We ran a collision-limit estimate on ωB97M-V//PBE0-D3(BJ) on the gas-phase reaction BMe2(OiPr) → BMe(OiPr) + Me (remark: not checked against measurements) and found that its log10 k<sub>∞</sub> (s⁻¹), upper bound, 200 °C is -29.3, its log10 k<sub>∞</sub> (s⁻¹), upper bound, 300 °C is -20.9 and its log10 k<sub>∞</sub> (s⁻¹), upper bound, 400 °C is -15.1.